Computed values

## (111)-oriented polar orthorhombic Hf0.5Zr0.5O2 (space group Pca2_1) between short-circuited (0001)-oriented ruthenium electrodes, 6 cation planes thick, ordered alloy, hcp Ru strained to fit the film, abrupt single-domain model, polarization counted from cubic fluorite, with 1/2 O removed for each outermost cation at its top interface, polarized toward the top interface
TASK on r2SCAN+rVV10 geometries results
remark: not checked against measurements
top-interface n-type SBH change from its stoichiometric value: -0.48 eV

## (001)-oriented polar orthorhombic Hf0.5Zr0.5O2 (space group Pca2_1) between short-circuited (110)-oriented tungsten electrodes, 8 cation planes thick, ordered alloy, bcc W strained to fit the film, abrupt single-domain model, polarization counted from cubic fluorite, with Ta in place of all the outermost cations and 1/2 O added for each outermost cation at its top interface, polarized away from the top interface
TASK on r2SCAN+rVV10 geometries results
remark: not checked against measurements
top-interface n-type SBH change from its stoichiometric value: 0.38 eV